Calculated properties

crystal & case & method & remark & solute segregation energy, referenced to a substitutional site in bulk RhAl (negative values favour segregation) [eV] \\
\hline
Al-site Co at the [1$\bar{1}$0] symmetric tilt Σ3 (112) grain boundary in CsCl-type RhAl & substituting on the most compressed Al site, one solute atom per 0.87 nm² & DFT-r2SCAN & not checked against measurements & 0.16 \\